{"formula": "Rb₂Hg₂SnI₄", "sg": "I4/mmm, tetragonal", "xc": "r2SCAN+rVV10", "ε_2^inter(3 eV)": 5.3, "ε_2^inter(5 eV)": 4.3}
{"formula": "ScMgGa₄", "sg": "Immm, orthorhombic", "xc": "r2SCAN", "ε_2^inter(0.5 eV)": 41, "ε_2^inter(0.75 eV)": 51, "ε_2^inter(1 eV)": 44, "ε_2^inter(1.25 eV)": 42, "ε_2^inter(1.5 eV)": 41, "ε_2^inter(2 eV)": 34}
{"formula": "SrCdCl₄", "sg": "I4₁/a, tetragonal", "xc": "r2SCAN+rVV10", "electron band mass [m0]": 0.48}
{"formula": "RhTe₆Br₃", "sg": "R-3c, rhombohedral", "xc": "r2SCAN with spin–orbit coupling", "r2SCAN-calculated gap including spin-orbit effects [eV]": 1.05}
{"formula": "BaB2S4", "sg": "P21/c", "xc": "r2SCAN", "average Ba Bader charge [e]": 1.54, "average B Bader charge [e]": 1.64, "average S Bader charge [e]": -1.20}
{"formula": "C12H6N18ORb2", "sg": "C2/c", "xc": "r2SCAN+rVV10", "minimum O–H interatomic distance [Å]": 0.97, "minimum N–H interatomic distance [Å]": 1.04, "minimum C–N interatomic distance [Å]": 1.17, "minimum Rb–O interatomic distance [Å]": 2.84}
{"formula": "Zn₃FeInO₆", "sg": "R3m, rhombohedral", "xc": "r2SCAN+U", "m_h* (ab plane) [m0]": 1.6}
{"formula": "EuRhTeO6", "sg": "P-31c", "xc": "r2SCAN", "O NQCC (absolute value) [MHz]": 6.75, "highest ν_NQR(O) [MHz]": 1.87}
{"formula": "Cs₄Au₃Tl", "sg": "Pmm2, orthorhombic", "xc": "r2SCAN", "product of resistivity and electron mean free path along the least favourable axis [×10⁻¹⁶ Ω m²]": 678}
{"formula": "C14H8N2O8", "sg": "P-1", "xc": "r2SCAN+rVV10", "minimum H–O interatomic distance [Å]": 1.01, "minimum C–H interatomic distance [Å]": 1.09, "minimum C–O interatomic distance [Å]": 1.21, "NN C–C separation [Å]": 1.39, "minimum C–N interatomic distance [Å]": 1.39}
{"formula": "BaSr₂CdO₄", "sg": "Cmcm, orthorhombic", "xc": "r2SCAN", "electric field gradient V_zz at Ba [×10²¹ V/m²]": 4.22, "Ba quadrupolar asymmetry parameter η_Q": 0.48, "Ba NQCC (absolute value) [MHz]": 24.1, "highest ν_NQR(Ba) [MHz]": 12.5, "electric field gradient V_zz at Sr [×10²¹ V/m²]": 4.19, "Sr quadrupolar asymmetry parameter η_Q": 0.17}
{"formula": "CaLaAsTe", "sg": "R3m", "xc": "r2SCAN+rVV10", "stiffness matrix element C11 [GPa]": 97.8, "stiffness matrix element C12 [GPa]": 28.4, "stiffness matrix element C13 [GPa]": 35.0, "stiffness matrix element C33 [GPa]": 82.4, "stiffness matrix element C44 [GPa]": 39.5, "stiffness matrix element C14 [GPa]": 11.4}